{"compound": "bare (101̄0) face of beta-Si₃N₄", "system": "surface N atom (bonded to 3 Si, and to Hf of the adsorbate; 0.2 Å above the adsorbate-free surface's top heavy atom) beside reacted Hf(NMe2)4 (split into C6H17HfN3 (on N and Si), H (on N) and C2H6N (on Si)), coverage 0.76 per nm²", "method": "r²SCAN+rVV10", "remark": "other products may be lower", "smallest bonded N–Si distance [Å]": 1.77, "maximum N–Si bond length [Å]": 1.84, "r(N_surf–Hf_ads) [Å]": 2.41}